First-principles data

r2SCAN gives Ca2Ag7 in Cmcm an elastic constant (C44) of 24.9 GPa, an elastic constant (C55) of 23.8 GPa and an elastic constant (C66) of 24.3 GPa.
r2SCAN predicts that La3ScAl8 in P3m1 has an elastic constant (C11) of 141 GPa, an elastic constant (C12) of 40.8 GPa, an elastic constant (C13) of 45.3 GPa, an elastic constant (C33) of 114 GPa, an elastic constant (C44) of 51.5 GPa and an elastic constant (C14) of 0.0 GPa.
r²SCAN+rVV10 gives BiInSe3 in Pnma an elastic constant (C44) of 13.5 GPa, an elastic constant (C55) of 9.8 GPa and an elastic constant (C66) of 25.5 GPa.
r2SCAN predicts that strontiohurlbutite (SrBe2(PO4)2) has an elastic constant (C44) of 58.6 GPa, an elastic constant (C55) of 50.4 GPa, an elastic constant (C66) of 60.9 GPa, an elastic constant (C15) of -3.8 GPa, an elastic constant (C25) of -3.4 GPa and an elastic constant (C35) of 6.6 GPa.
r²SCAN+rVV10 predicts that C10H2F4 in P21/c has an elastic constant (C11) of 26.4 GPa, an elastic constant (C12) of 11.1 GPa, an elastic constant (C13) of 13.9 GPa, an elastic constant (C22) of 20.1 GPa, an elastic constant (C23) of 11.6 GPa and an elastic constant (C33) of 13.7 GPa.
r2SCAN gives YZrAs2 in R-3m an elastic constant (C11) of 183 GPa, an elastic constant (C12) of 51.3 GPa, an elastic constant (C13) of 73.2 GPa, an elastic constant (C33) of 164 GPa, an elastic constant (C44) of 86.6 GPa and an elastic constant (C14) of 29.6 GPa.
r2SCAN predicts that Zn2GeS4 in I-42m has an elastic constant (C11) of 69.7 GPa, an elastic constant (C12) of 26.7 GPa, an elastic constant (C13) of 41.7 GPa, an elastic constant (C33) of 73.5 GPa, an elastic constant (C44) of 42.7 GPa and an elastic constant (C66) of 32.5 GPa.
r2SCAN gives NbPd4Au3 in I4/mmm an elastic constant (C11) of 227 GPa, an elastic constant (C12) of 160 GPa, an elastic constant (C13) of 149 GPa, an elastic constant (C33) of 216 GPa, an elastic constant (C44) of 62.3 GPa and an elastic constant (C66) of 81.7 GPa.